Calculated properties

1. Ti2TaBi (110) [P4/mmm], 4.9 Å thick film: HISS work function 4.19 eV